At the HSE level, BGa₃InP₅ in #160 (-0.75% (112̄0) biaxial strain) shows a calculated smallest direct gap of 0.935 eV, an energy relative to the unstrained cell of 1.473 meV/atom and a mean in-plane stress, positive in tension of -1.440 GPa. At the GW (G0W0 from r²SCAN) level, CCuNO in #63 shows a calculated smallest direct gap of 3.242 eV. According to rVV10, C₁₀H₁₈Br₂N₄Te₂Sn in #2 has a formation energy of -0.15 eV per atom. At the GGA-PBEsol level, Co₈Fe in #139 (-1.6% uniaxial strain parallel to [100]) shows a density of states within about 0.2 eV of the Fermi level of 1.054 states/eV per atom, a spin polarisation near the Fermi level of -68.68 %, a largest spin moment on one atom of 2.526 μB, an energy relative to the unstrained cell of 2.602 meV/atom and a uniaxial stress, positive in tension of -4.902 GPa.